Calculated properties

At the TASK level, Mg₃GaN₃ (P4/mmm) shows a calculated energy band gap of 0.00 eV.
At the DFT-HSE06 level, C40 VSi₂ (ε_biax = -1% in the (112̄0) plane) shows a calculated energy band gap of 0.00 eV. Experimentally, unstrained VSi2 (P6222) has a band gap of 0 eV (a metal, no gap).
According to DFT-HSE06, ilmenite LiNbO₃ (ε_biax = +0.5% in the (0001) plane) has a calculated energy band gap of 5.49 eV. Experimentally, LiNbO3 (R3c) has an optical gap of 3.72 eV (single crystal, undoped).
At the revPBE0 level, rock-salt BaO (Fm-3m) shows a calculated energy band gap of 4.15 eV. Experiment gives it a band gap of 3.98 eV (NaCl structure, 2 K, direct, at X).